Computed values

We ran HSE06 on r2SCAN geometries on a Zn atom (bonded to 4 O; 3.24 Å from the defect) at an O vacancy holding one H (charge +1; as H on metal; the missing O was bonded to 1 Ga and 2 Zn; nearest metals Ga at 1.7 Å, Zn at 1.9 Å, Zn at 2.9 Å, Ga at 3.4 Å and Zn at 3.4 Å) in In-Ga-Zn oxide (amorphous, 1:1:4 metal atomic ratio) (remark: such values missed their lab check; a learned potential made the glass) and found that its C_Q(⁶⁷Zn) is 15.0 MHz. When a Zn atom (bonded to 4 O at 1.93 to 2.03 Å) in In-Ga-Zn oxide (amorphous, 1:3:6 metal atomic ratio) (no defects, quench #2) is calculated with r²SCAN (remark: such values missed their lab check; a learned potential made the glass; the sign means little, as η is near 1), the C_Q(⁶⁷Zn) is -14.7 MHz and the electric-field-gradient (EFG) asymmetry η is 0.90. When a Zn atom (bonded to 3 O; to 4 O without the defect; 3.08 Å from the defect) at interstitial H (charge +1; as a hydroxyl; nearest metals Ga at 2.5 Å, In at 2.7 Å, In at 2.7 Å, In at 2.8 Å and Zn at 3.1 Å) in low-density amorphous structure of InGaZnO4 at 5.53 grams per cubic centimetre is calculated with LAK on r2SCAN geometries (remark: such values missed their lab check; a learned potential made the glass), the C_Q(⁶⁷Zn) is 50.1 MHz. When a Zn atom (bonded to 4 O; 3.56 Å from the defect) at an O vacancy holding one H (charge +1; as H on metal; the missing O was bonded to 1 In, 1 Ga and 2 Zn; nearest metals Zn at 1.9 Å, In at 2.0 Å, Ga at 2.9 Å, Zn at 3.5 Å and Zn at 3.6 Å) in In-Ga-Zn oxide (amorphous, 5:1:6 metal atomic ratio) is calculated with LAK on r2SCAN geometries (remark: such values missed their lab check; a learned potential made the glass; includes a lasting rearrangement of the glass), the C_Q(⁶⁷Zn) is 34.7 MHz. We ran HSE06 on r2SCAN geometries on a Zn atom (bonded to 4 O; 2.99 Å from the defect) at an O vacancy (charge +2; the missing O was bonded to 1 In and 2 Ga; nearest metals Ga at 1.7 Å, Ga at 2.1 Å, In at 2.8 Å, Zn at 3.0 Å and Ga at 3.4 Å) in In-Ga-Zn oxide (amorphous, 1:4:1 metal atomic ratio) (remark: such values missed their lab check; a learned potential made the glass; the sign means little, as η is near 1) and found that its C_Q(⁶⁷Zn) is -24.7 MHz. We ran HSE06 on r2SCAN geometries on a Zn atom (bonded to 4 O; 3.72 Å from the defect) at an O vacancy holding one H (charge -1; as H on metal; the missing O was bonded to 4 Zn; nearest metals Zn at 1.3 Å, Zn at 1.7 Å, Zn at 1.7 Å, Zn at 2.8 Å and In at 3.3 Å) in amorphous indium zinc oxide with an atomic In:Zn ratio of 1:3 (remark: such values missed their lab check; a learned potential made the glass; it may ionize in a larger cell; metals trap two of the electrons, and in HSE06 such forms are almost never as stable as charge +1; includes a lasting rearrangement of the glass) and found that its C_Q(⁶⁷Zn) is -17.8 MHz. We ran HSE06 on r2SCAN geometries on a Zn atom (bonded to 4 O at 1.95 to 2.01 Å) in In-Ga-Zn oxide (amorphous, 2:2:1 metal atomic ratio) (no defects, quench #5) (remark: such values missed their lab check; a learned potential made the glass) and found that its C_Q(⁶⁷Zn) is 19.2 MHz. When a Zn atom (bonded to 4 O; 3.77 Å from the defect) at interstitial H (charge -1; as H on metal; nearest metals Zn at 1.6 Å, In at 2.3 Å, In at 2.5 Å, Zn at 2.8 Å and In at 3.1 Å) in amorphous indium zinc oxide with an atomic In:Zn ratio of 1:2 is calculated with HSE06 on r2SCAN geometries (remark: such values missed their lab check; a learned potential made the glass; the structure isn't a minimum in HSE06; usually not the lowest form at this charge; includes a lasting rearrangement of the glass), the C_Q(⁶⁷Zn) is -14.5 MHz.